DFT results

| compound | symmetry | case | theory | magnetic moment [Bohr magnetons per atom] |
|---|---|---|---|---|
| Mo4GaSe4S4 | Cm | -0.75% uniaxial strain along [001] | DFT (PBEsol) | 0.06 |
| AlCo | Pm$\bar{3}$m | keeping the TiCo lattice | WC | 0.00 |
| MoFe$_2$Al | I4/mmm | - | DFT-LDA | 0.00 |
| K3CoF5 | I4/mcm | - | PBE+U | 0.33 |
| Ni$_4$HCl | P2/m | - | revPBE | 0.39 |
| Mn$_3$AuZn$_2$ | Cmmm | [001] axis strained uniaxially by -1.6% | DFT (PBEsol) | 1.63 |
| CaCoNiSb$_2$ | I$\bar{4}$m2 | - | r2SCAN meta-GGA | 0.30 |
| ScFe$_6$Ge$_6$ | P6/mmm | antiferromagnetic order between adjacent (0001) planes | r2SCAN meta-GGA | 0.00 |
| MnPSe$_3$ | R$\bar{3}$ | under an applied pressure of 4 GPa | rev-vdW-DF2 | 0.00 |
| Fe3C4 | Fd-3m | - | DFT (PBEsol) | 0.41 |
| Ag$_3$CuCo$_2$Sn$_2$ | Amm2 | +3% [100] uniaxial strain, lateral dimensions fixed | DFT (PBEsol) | 0.32 |
| BaMnSb$_2$ | I4/mmm | - | DFT (PBEsol) | 0.00 |
| Fe$_2$PCl | - | sheet | LDA (VWN) | 1.03 |
| IrRhCo$_2$ | R$\bar{3}$m | - | DFT (PBE) | 0.98 |
| Rb$_2$K$_4$V$_2$O$_7$ | Pc | - | PBE+U | 0.00 |
| tetragonal perovskite PbVO$_3$ | - | biaxially strained by +1.6% in the (110) plane | r2SCAN meta-GGA | 0.20 |
| MoFe$_2$B$_4$ | Immm | - | DFT (PBEsol) | 0.20 |
| VSi3C4 | P3m1 | on the lattice of ZrSi3C4 | DFT (PBE) | 0.11 |
| BaMnS$_3$ | P6$_3$/mmc | - | HSE06 hybrid DFT | 0.60 |
| Ti$_7$Cu$_3$Al$_4$ | P4mm | - | DFT-LDA | 0.00 |
| H$_4$FeNiO$_4$ | P2/m | - | optB86b-vdW | 0.60 |
| CuCoAl$_2$ | Fm$\bar{3}$m | keeping the IrCoAl$_2$ lattice | DFT-LDA | 0.00 |
| KFeF$_3$ | P4/mmm | strained +3% in shear between [001] and [110] | DFT (PBEsol) | 0.00 |
| VSn$_2$S$_6$ | P$\bar{3}$m1 | - | HSE03 | 0.11 |